{"compound": "amorphous Si3N4 film surface with NH2 and NH site densities of 4.3 and 4.3 nm⁻², respectively", "system": "reaction N-H* + HfCp(NMe2)3 → N-Hf(C5H5)(NMe2)2* + HNMe2 (HfCp(NMe2)3 = (cyclopentadienyl)tris(dimethylamido)hafnium) at a full inhibitor layer of methanesulfonic acid (bound by MeSO3H + NH2* → CH3SO3* + NH3; 3.4 per nm²), 1.16 nm² cell", "method": "rev-vdW-DF2//r2SCAN+rVV10", "remark": "not checked against measurements; a spectator ligand has slipped on or left its metal; from a constrained structure, not a true saddle; its edge-sharing tetrahedra may be unusually reactive; one patch of a glass that a learned potential made; the slab has a lower form", "apparent activation energy relative to the separated reactants [eV]": 2.00, "E_a from the adsorbed state [eV]": 2.71, "increase in TS energy caused by the inhibitor, relative to the uninhibited surface, each at its best site [eV]": 2.30}